{"compound": "In-Zn-O in the amorphous phase (In:Zn at. ratio 1:3)", "system": "Zn atom (bonded to 4 O; 3.99 Å from the defect) (the lower in coupling of 2 such) at an O vacancy holding one H (charge -1; as H on metal; the missing O was bonded to 1 In and 3 Zn; nearest metals Zn at 1.5 Å, Zn at 1.7 Å, Zn at 1.8 Å, Zn at 2.6 Å and Zn at 2.9 Å)", "method": "LAK on r²SCAN geometries", "remark": "such values missed their lab check; a learned potential made the glass; metals trap two of the electrons, and in HSE06 such forms are almost never as stable as charge +1", "quadrupole coupling C_Q of ⁶⁷Zn [MHz]": -20.8}
{"compound": "amorphous SiO2 surface bearing 4.1 OH groups per nm²", "system": "reaction O-H* + MoF6 → O-MoF5* + HF at a full inhibitor layer of trimethoxy(propyl)silane (bound by Si(nPr)(OMe)3 + H* → SiC5H13O2* + CH4O; 2.8 per nm²), lateral cell area: 1.45 nm²", "method": "HSE06-D3(BJ)//r²SCAN+rVV10", "remark": "not checked against measurements; one patch of a glass that a learned potential made; the slab has a lower form", "transition-state energy (relative to the separated reactants) [eV]": 2.25, "activation barrier (from the adsorbed state) [eV]": 2.53, "reaction energy (from the separated reactants to the adsorbed products) [eV]": 1.97, "reaction energy (from the separated reactants to the separated products) [eV]": 1.38}